{"formula": "Mo(211) + 4.1 S/nm² (adsorbed on the bare surface)", "case": "reaction S(g) → S(surface), A = 0.97 nm² per surface cell", "xc": "r2SCAN+rVV10", "remark": "this method missed its lab check; r2SCAN+rVV10's magnetism here may be an artefact", "mean reaction energy (from zero up to this coverage) [eV]": -6.25}
{"formula": "bare AlN (10-10) substrate", "case": "Cl atom (bonded to N of the surface) of reacted Cl2 (split into Cl (on Al) and Cl (on N)), surface concentration Γ = 1.08 nm⁻²", "xc": "r2SCAN ΔSCF on r2SCAN+rVV10 geometries", "remark": "not checked against measurements; other products may be lower; less sure, as electrons probably drifted into a level that the hole pulls down", "core-level Cl 2p3/2 binding-energy shift (relative to Cl bonded to Cl in gaseous Cl2) [eV]": -2.38, "final-state (screening) part of the Cl 2p3/2 shift (relative to Cl bonded to Cl in gaseous Cl2) [eV]": -2.41}
{"formula": "m-HfO2", "case": "tin–indium defect pair (Sn_Hf–In_Hf), charge 0, spin 1/2, about C1 symmetry, nucleus: O with 2 Hf at 2.01 to 2.04 Å and 1 In at 2.20 Å, 2.8 Å from the atom with the most spin", "xc": "HSE06 hybrid DFT", "remark": "a lower, rearranged state exists", "principal ¹⁷O hyperfine value (smallest in size) [MHz]": 1.61, "principal ¹⁷O hyperfine value (middle in size) [MHz]": 1.66, "principal ¹⁷O hyperfine value (largest in size) [MHz]": -11.5, "core-polarization part of the isotropic ¹⁷O hyperfine coupling [MHz]": 3.40}
{"formula": "amorphous indium gallium oxide with an atomic In:Ga ratio of 1:5", "case": "O atom (bonded to 3 In and 1 Ga; 3.69 Å from the defect) at interstitial H (charge -1; as H on metal; nearest metals Ga at 1.6 Å, In at 2.0 Å, In at 3.3 Å, Ga at 3.4 Å and Ga at 3.5 Å)", "xc": "HSE06 on r2SCAN geometries", "remark": "such values missed their lab check; a learned potential made the glass; usually not the lowest form at this charge", "quadrupole coupling C_Q of ¹⁷O [MHz]": 2.86}
{"formula": "rhenium-doped 2H-MoTe2 (P63/mmc) at a doping concentration of 1.6×10²¹ cm⁻³ (12.5% of Mo sites)", "case": "3D bulk layered phase, charge-neutral ordered dopants, undoped r2SCAN+rVV10 cell, mm2 dopant site, no spin-orbit", "xc": "TASK on r2SCAN+rVV10 geometries", "remark": "not checked against measurements", "theoretical band gap of the undoped host [eV]": 1.085}
{"formula": "reaction Co(acac)2(g) + (CH3)3CNH2(g) → Co(s) + 2 OCHCHCO(g) + CHCNH2(g) + 3 C2H6(g)", "case": "acac: acetylacetonate", "xc": "RPBE//rev-vdW-DF2", "remark": "this method missed its lab check, putting depositions too far uphill", "electronic reaction energy [eV]": 3.81, "reaction free energy with each gas at 1 bar (200 °C) [eV]": 0.11, "reaction free energy with each gas at 1 bar (300 °C) [eV]": -0.58, "reaction free energy with each gas at 1 bar (400 °C) [eV]": -1.26}
{"formula": "MgF2 (110) surface", "case": "reaction Mg* + 2 F* + 2 NMe3(g) → Mg vacancy + MgF2(NMe3)2(g) at a top Mg atom (originally bonded to 5 F), A = 1.58 nm² per surface cell", "xc": "RPBE//r2SCAN+rVV10", "remark": "not checked against measurements", "overall reaction energy per atom removed [eV]": 2.72}
{"formula": "gaseous WF2Cl", "case": "name: chlorodifluorotungsten", "xc": "binary-encounter-Bethe (BEB) theory on G0W0 levels//ωB97X-D3(BJ)", "remark": "not checked against measurements", "total electron-impact ionization cross section at 70 eV [Å²]": 10.6, "total electron-impact ionization cross section at 100 eV [Å²]": 10.6, "total electron-impact ionization cross section at 200 eV [Å²]": 8.84, "total electron-impact ionization cross section at 500 eV [Å²]": 5.44, "total electron-impact ionization cross section at 1000 eV [Å²]": 3.37}
{"formula": "(110) face of bare tungsten", "case": "ordered monolayer of the carboxylic acid C9H18O2 (R-COOH → RCOO* + ½ H2, R = octyl)", "xc": "optB88-vdW on rev-vdW-DF2 geometries", "remark": "this kind of calculation missed its lab check; at one density or more, a carboxylate has bent over, and binds through its carbon too", "packing density with the lowest energy per molecule (out of 3.54, 4.04 and 4.72) [molecules/nm²]": 3.54}
{"formula": "amorphous In2O3", "case": "In atom (bonded to 5 O; 2.60 Å from the defect) at an O vacancy holding two H (charge +2; as one H on metal and a hydroxyl; the missing O was bonded to 4 In; nearest metals In at 2.0 Å, In at 2.3 Å, In at 2.4 Å, In at 2.9 Å and In at 4.0 Å)", "xc": "r2SCAN meta-GGA", "remark": "not checked against measurements; a learned potential made the glass; without the cell's charged background, about 0.2 eV higher per unit of positive charge; with the core hole its sign may differ", "initial-state In 1s binding-energy shift (relative to its element's mean in the defect-free film) [eV]": 0.49, "initial-state In 1s binding-energy shift (relative to the same atom without the defect) [eV]": 0.26}
{"formula": "α-cristobalite SiO2(101) surface with 4.9 single silanol groups per nm²", "case": "band of the Si-O stretch of O bonded to Hf and Si (mixed with the Hf-O stretch of O bonded to Hf and Si; one mode per cell) at the reacting site before the step O-HfI3* + H2S → O-HfI2(SH)* + HI (earlier: HfI4 binds at O-H and loses I as HI), A_cell = 1.6 nm²", "xc": "r2SCAN+rVV10", "remark": "such values missed their lab check in r2SCAN+rVV10", "harmonic wavenumber [cm-1]": 1018, "harmonic wavenumber with D in place of H [cm-1]": 1019}
{"formula": "solid Ta(hmds)(CH2tBu)2(C3H9NSi) (CH2tBu has SMILES CC(C)(C)[CH2-], C3H9NSi has SMILES C[Si](C)(C)[N-2])", "case": "molecular crystal, space group P-1, 4 formula units per primitive cell", "xc": "PBE0-D4//rev-vdW-DF2", "remark": "the same calculation in rev-vdW-DF2 missed its lab check on differences between like compounds", "static sublimation energy (no vibrations) [kJ/mol]": 109.5, "sublimation enthalpy at 298 K (estimated as the static energy minus 2RT) [kJ/mol]": 104.5, "D4 dispersion part of the static sublimation energy [kJ/mol]": 133.9}